La3Pd2NiSn3 (P31m) by r2SCAN => unit-cell edge length a 7.686 Å, lattice parameter c 4.117 Å
Ni5GeS2 (I4/mmm, tetragonal) by r²SCAN+rVV10 => unit-cell edge length a 3.533 Å, lattice parameter c 17.09 Å
YCu2BiO2Se2 (P4mm), P substituting for Se (site 1 of 2), 1 in 8 by r2SCAN => unit-cell edge length a 3.880 Å, lattice parameter c 8.916 Å, ⟨d⟩ from the doped site to its 4 NNs 2.299 Å, per-atom volume change ΔV/V0 -0.152 %
Ti2Ni2Zn3 (R-3m) by r2SCAN => unit-cell edge length a 4.227 Å, lattice parameter c 18.67 Å
Ba3FeN3 (P63/m), B substituting for N, 1 in 12 by PBEsol => unit-cell edge length a 8.000 Å, lattice parameter c 5.494 Å, average distance from the dopant site to its nearest neighbor 1.758 Å, per-atom volume change ΔV/V0 2.182 %
La2NiAgZn (P21/m), Li substituting for Ag, 25% Li by r2SCAN => unit-cell edge length a 7.364 Å, lattice parameter b 4.578 Å, lattice parameter c 7.621 Å, ⟨d⟩ from the doped site to its 3 NNs 2.688 Å, per-atom volume change ΔV/V0 0.720 %
HfCoSi (I4/mmm) by r2SCAN => unit-cell edge length a 3.699 Å, lattice parameter c 12.71 Å, crystal density 10.14 g/cm^3, mean nearest-neighbour distance 2.449 Å, minimum interatomic distance 2.318 Å
TiAu4 (C2/m), Li substituting for Ti, 1 in 6 by r2SCAN => unit-cell edge length a 9.200 Å, lattice parameter b 3.985 Å, lattice parameter c 6.512 Å, ⟨d⟩ from the doped site to its 12 NNs 2.867 Å, per-atom volume change ΔV/V0 -0.431 %
MgLaY, (100) surface slab, with a thickness of about 8 Å by PBEsol => unit-cell edge length a 3.742 Å, lattice parameter b 12.83 Å, mean nearest-neighbour distance 3.252 Å, thickness d from the bottommost to the topmost atom 5.622 Å
Cs2MgFeC6N6 (Fm-3m, cubic) by HSE06 => unit-cell edge length a 10.43 Å
InGa5PAs5 (P2, monoclinic), substitutional Cd impurity at the Ga site (site 2 of 3), 1-in-10 replacement by r2SCAN => unit-cell edge length a 5.684 Å, lattice parameter b 5.685 Å, lattice parameter c 9.198 Å, ⟨d⟩ from the doped site to its 4 NNs 2.600 Å, per-atom volume change ΔV/V0 1.622 %
Nb4AgSnC2 (P-6m2, hexagonal) by r2SCAN => unit-cell edge length a 3.198 Å, lattice parameter c 14.04 Å
AuBi2Sb (R-3m, rhombohedral) by r2SCAN => unit-cell edge length a 4.335 Å, lattice parameter c 21.01 Å, crystal density 10.73 g/cm^3, mean nearest-neighbour distance 3.003 Å, minimum interatomic distance 2.948 Å
Nb2Mo6CN7 (P3m1) by PBEsol => unit-cell edge length a 2.864 Å, lattice parameter c 22.66 Å
CaNi4Au8 (C2/m, monoclinic), substitutional Cu impurity at the Au site (14-fold site), 1-in-16 replacement by r2SCAN => unit-cell edge length a 10.35 Å, lattice parameter b 8.989 Å, lattice parameter c 5.177 Å, ⟨d⟩ from the doped site to its 14 NNs 2.928 Å, per-atom volume change ΔV/V0 -1.184 %
ScGaN2 (R-3m) by HSE06 => unit-cell edge length a 3.109 Å, lattice parameter c 14.85 Å, crystal density 5.719 g/cm^3, mean nearest-neighbour distance 2.166 Å, minimum interatomic distance 2.151 Å